DFT results

## Pt$_2$Hf$_3$Se$_{10}$ in C2/m, No. 12
HSEsol results
theoretical band gap: 1.06 eV

## PdEuKO$_3$(100) slab in C2/m, No. 12, 18.9 Å film
HSE06 hybrid DFT results
theoretical band gap: 1.76 eV

## In2B2As3Sb in Cm, (010) surface, 9.3 Å film
HSE06 hybrid DFT results
theoretical band gap: 0.76 eV

## Pb$_2$Ti$_6$O in P$\bar{3}$m1, No. 164
r2SCAN meta-GGA results
theoretical band gap: 0.00 eV

## BiZrHf(100) slab in Pnma, No. 62, 11.2 Å film
HISS+SOC results
theoretical band gap: 0.00 eV

## Au3Sn3Bi in R-3, (0001) surface, 12.1 Å film
HSE06 hybrid DFT results
theoretical band gap: 0.00 eV

## WMo2O6 in P42/mnm, (100) surface, 9.8 Å film
HSE03 results
theoretical band gap: 0.00 eV

## Pt2Zn4AlSi, (11-20) film, about 10 Å thick (on the ordered crystal's own axes)
HSE06 hybrid DFT results
theoretical band gap: 0.00 eV

## K$_2$AsOF$_5$ in I4mm, No. 107
HSE06 hybrid DFT results
theoretical band gap: 5.57 eV

## Ag$_2$MgGeTe$_4$(100) slab in I$\bar{4}$2m, No. 121, 9.5 Å film
HSE06 hybrid DFT results
theoretical band gap: 0.90 eV

## BeSr$_3$N$_2$O(110) slab in P4/mmm, No. 123, 5.3 Å film
HISS results
theoretical band gap: 1.98 eV

## Zr3S in I-4
r2SCAN+SOC results
theoretical band gap: 0.00 eV

## ThLi$_2$Br$_6$ in P$\bar{3}$1m, No. 162
r2SCAN+D3(BJ) results
theoretical band gap: 4.41 eV

## Ni$_2$V$_5$Nb in P$\bar{4}$m2, No. 115
DFT (PBEsol) results
theoretical band gap: 0.00 eV

## Hf2ZrN in Cmmm, (100) surface, 4.8 Å film
DFT (PBEsol) results
theoretical band gap: 0.00 eV

## Mg$_2$C$_3$(100) slab in Pnnm, No. 58, 10.5 Å film
HSE06 hybrid DFT results
theoretical band gap: 2.04 eV

## AgAu$_2$ in Pnma, No. 62
DFT (PBEsol) results
theoretical band gap: 0.00 eV

## HgCd$_2$SeTe$_2$(010) slab in Cmc2$_1$, No. 36, 7.8 Å film
HSE12 results
theoretical band gap: 2.15 eV

## AgGa3Al in P63mc, (10-10) surface, 5.1 Å film
r2SCAN meta-GGA results
theoretical band gap: 0.00 eV

## Pd$_2$Pt$_2$Sr$_2$P$_3$ in I$\bar{4}$m2, No. 119
r2SCAN meta-GGA results
theoretical band gap: 0.00 eV

## ZnMoN2 in P63mc, (11-20) surface, 7.2 Å film
HSEsol results
theoretical band gap: 0.64 eV

## NaCl-type MgSe
HSE12 results
theoretical band gap: 2.97 eV
measured: MgSe (zincblende, F-43m): band gap = 4.0 eV

## Y$_5$LaAs$_3$P$_3$ in Cm, No. 8
MS2 results
theoretical band gap: 0.00 eV

## SnTe$_2$(0001) slab in P$\bar{3}$m1, No. 164, 5.7 Å film
DFT (PBEsol) results
theoretical band gap: 0.00 eV

## Nb$_2$TiSnS$_8$ in C2, No. 5, atomically thin sheet, 2 layers
DFT-LDA results
theoretical band gap: 0.00 eV

## ScNbRuRh in F-43m, (110) surface, 13.4 Å film
HSE06 hybrid DFT results
theoretical band gap: 0.00 eV

## TaN in I41md, (110) surface, 13.3 Å film
HISS+SOC results
theoretical band gap: 0.78 eV
measured: bulk TaN (ε, hexagonal B35): band gap = 0 eV (a metal, no gap)

## InBi$_2$O$_4$F(010) slab in C2/m, No. 12, 8.5 Å film
r2SCAN+D3(BJ) results
theoretical band gap: 1.93 eV

## AlAu$_8$(101) slab in I4/mmm, No. 139, 7.2 Å film
HSE06 hybrid DFT results
theoretical band gap: 0.00 eV

## Zr2Fe3Si in P63/mmc
r2SCAN+rVV10 results
theoretical band gap: 0.00 eV

## BaTa2O6 in C2/m, (110) surface, 14.3 Å film
DFT (PBEsol) results
theoretical band gap: 4.15 eV
measured: bulk BaTa2O6 (orthorhombic): band gap = 4.1 eV

## MoZrGe(010) slab in Pnma, No. 62, 7.1 Å film
WC results
theoretical band gap: 0.00 eV